formula  symmetry  theory  remark  result
Rh2IrAl3  No. 123  r2SCAN meta-GGA  -  resistivity ρ at 300 K 4.9 micro-ohm cm
SrTiF6  Fm-3m  r2SCAN meta-GGA  without LO-TO splitting  highest-frequency Γ mode without LO–TO splitting 645 cm-1